Simulation summary

| formula | case | theory | remark | result |
|---|---|---|---|---|
| sapphire (Al2O3) | carbon-hafnium pair (C_O–Hf_Al), charge +1, atom: C with 1 O at 1.73 Å, 3 Al at 1.97 to 2.01 Å and 1 Hf at 2.17 Å, part of the defect | r2SCAN | - | net Bader charge on C in the ground state -1.55 e |
| bare Ru(0001) slab | C atom (bonded to 3 H and C; C-C 1.50 Å; one of 2 alike) of intact adsorbed (3-aminopropyl)triethoxysilane, 0.63 nm⁻² coverage | r2SCAN on r2SCAN+rVV10 geometries | - | C Bader charge (ground state) -0.04 e; Bader charge of C with the core hole (hole charge included) -1.12 e; core-hole-induced increase in the adsorbate's Bader electron count (overestimates CT) 0.38; highest minus lowest initial-state C 1s core-level shift (CLS) among like atoms 0.13 eV |
| clean β-Si3N4(10-10) surface | C atom (bonded to 3 H and O) of intact adsorbed MeOH, 0.76 nm⁻² coverage | r2SCAN on r2SCAN+rVV10 geometries | less sure, as electrons probably drifted into a level that the hole pulls down | Bader charge of C with the core hole (hole charge included) -0.65 e; core-hole-induced increase in the adsorbate's Bader electron count (overestimates CT) 0.19 |
| OH-terminated amorphous HfO2 (6.7 OH nm⁻²) | C atom (in C2H5Zn; bonded to 3 H and C) of the adsorbed product of the step O-H* + ZnEt2 → O-ZnEt* + C2H6, 0.84 nm⁻² coverage | r2SCAN on r2SCAN+rVV10 geometries | one small patch, and a learned potential made the glass; the product may have lower forms | C Bader charge (ground state) -0.01 e; Bader charge of C with the core hole (hole charge included) -1.11 e; core-hole-induced increase in the adsorbate's Bader electron count (overestimates CT) 0.12 |
| silanol-terminated SiO2 (α-cristobalite, (101) face) with 4.9 single ≡Si–OH sites per nm² | C atom (in a molecule with no bond to the surface; bonded to 3 H and N; one of 4 alike) of intact adsorbed tetramethylethylenediamine, 0.61 nm⁻² coverage | r2SCAN on r2SCAN+rVV10 geometries | - | C Bader charge (ground state) 0.31 e; Bader charge of C with the core hole (hole charge included) -0.76 e; core-hole-induced increase in the adsorbate's Bader electron count (overestimates CT) 0.06; highest minus lowest initial-state C 1s core-level shift (CLS) among like atoms 0.24 eV |